First-principles data

crystal  symmetry  case  lab value  method  remark  result
GeSi2C2Sn  P3m1  (11-20) surface, 3.5 Å film  -  GGA-PBE  -  mean distance to the nearest neighbour 1.932 Å; distance between the film's outermost nuclei 3.182 Å; shortest distance between two atoms 1.777 Å
wurtzite zinc monoselenide(112̄0) surface  -  8.1 Å thick  bulk ZnSe (wurtzite, P63mc): band gap = 2.8 eV (300 K, direct)  HSE06+D3(BJ)  -  calculated band gap 3.23 eV
B2NP  P3m1  -  -  GGA-PBE  -  calculated smallest direct gap 0.943 eV
Cs2AuCuO2  C2/m  (010) surface, 5.8 Å film  -  GGA-PBEsol  -  mean distance to the nearest neighbour 2.173 Å; distance between the film's outermost nuclei 3.272 Å; shortest distance between two atoms 1.814 Å
Ni₂GeSi(010) surface  Pmc2₁, no. 26  16.9 Å thick  -  GGA-PBE  -  work function 4.38 eV
BaSrHfTiO₆  F4̄3m, no. 216  -  -  HSE  -  calculated widest gap near the Fermi level 4.037 eV; calculated gap between filled and empty levels 4.037 eV
MgCuAl2  Cmcm  (001) surface, 7.1 Å film  -  GGA-PBE  -  work function 4.13 eV
Y₂O₃ (yttrium sesquioxide)  R3̄c, no. 167  (0001) face, 12.7 Å thick  -  GGA-PBE  -  ionization energy 3.43 eV
In₃Al₂GaZn₃O₁₂  Cm, no. 8  -  -  SevenNet-l3i5 (machine-learned potential)  -  shear modulus (Hill average) 57.89 GPa; Young's modulus (Hill average) 154.9 GPa; highest zone-centre vibration of the computed cell 628.7 cm⁻¹; energy of mixing from InGaZnO4 and InAlZnO4 in the R3m structure -0.950 meV/atom
GaAl2As3  I-4m2  -  -  GGA-PBEsol  doubtful  static permittivity 12.8
Cd₃ZnSe₂Te₂  P3m1, no. 156  -  -  PET-OMat-S+D3(BJ) (machine-learned potential)  -  volume 30.1 Å³/atom
antifluorite sodium monoxide  -  Mg_Na center, site fraction 1/32  -  r2SCAN+D3(BJ)  -  substitution energy -0.23 eV
MoCSi  I4mm, no. 107  -  -  GGA-PBEsol  -  density of states within about 0.4 eV of the Fermi level 0.405 states/eV per atom
W₄SeTe₇  Cm, no. 8  As_Te center (site 6 of 7), site fraction 1/14  -  rVV10  doubtful  net spin moment of the cell 0.161 μB; largest spin moment on one atom 0.023 μB
tetragonal hafnium(IV) oxide(100) surface  -  9.0 Å thick  -  GGA-PBE  -  distance between the film's outermost nuclei 7.367 Å
MnSe (manganese monoselenide)  R3̄m, no. 166  Ga_Mn center, site fraction 1/14  -  DFT-LDA  -  net spin moment of the cell 4 μB; largest spin moment on one atom 4.221 μB
Sc₄AlGaN₆  Cmmm, no. 65  -  -  GGA-PBE  doubtful: it includes the strain energy of another functional's geometry  energy of mixing from Sc2GaN3 and Sc2AlN3 in the I4/mmm structure 1.864 meV/atom
GeSi₅(112̄0) surface  P3m1, no. 156  5.8 Å film with H-terminated surfaces  -  HSE06@PBE  -  calculated smallest direct gap 2.155 eV
Pb₅Se₄Te(100) surface  C2/m, no. 12  12.6 Å thick  -  PET-OMat-S (machine-learned potential)  -  surface energy 0.32 J/m2
ScIn₂GaO₆  R3, no. 146  Va_Sc× center, 40 atoms per supercell, pure elements as reference  -  GGA-PBE  -  defect formation energy 13.07 eV
InGa₂As₃(010) surface  Cmc2₁, no. 36  7.1 Å thick  -  r²SCAN  -  surface energy 0.55 J/m2
BaSrSi₄(100) surface  I4̄m2, no. 119  6.7 Å thick  -  GGA-PBEsol  -  work function 3.28 eV
alpha-trisilicon tetranitride  P31c, no. 159  -  formation enthalpy = -828.9 kJ/mol (α)  PBE+D3(BJ)  doubtful: it includes the strain energy of another functional's geometry  energy of formation -1.12 eV/atom
Zn6SeTe5  C2  -  -  GGA-PBEsol  -  lattice constant a 13.41 Å; lattice constant b 5.990 Å; lattice constant c 8.492 Å; density 5.693 g/cm³; mean distance to the nearest neighbour 2.552 Å; β of the conventional cell 108.4 °